Q: What does DFT (LDA) give for monoclinic Ti$_2$Ni$_2$GeSi(010) surface (space group P2$_1$/m) (d$_{slab}$ = 3.7 Å) (remark: doubtful: it includes the strain energy of another functional's geometry)?
A: The surface energy is 2.5 J/m^2.

Task: estimate the DFT (PBEsol) result for L10 PtPd(110) surface (space group P4/mmm) (d$_{slab}$ = 13.6 Å).
Answer: surface energy 2.2 J/m^2

Task: estimate the DFT (PBE) result for rhombohedral Cd$_5$S$_3$Se$_2$(11$\bar{2}$0) surface (space group R3m) (d$_{slab}$ = 4.3 Å).
Answer: surface energy 0.2 J/m^2

Task: estimate the DFT (PBEsol) result for orthorhombic RuPt(100) surface (space group Pmn2$_1$) (d$_{slab}$ = 5.4 Å).
Answer: surface energy 2.9 J/m^2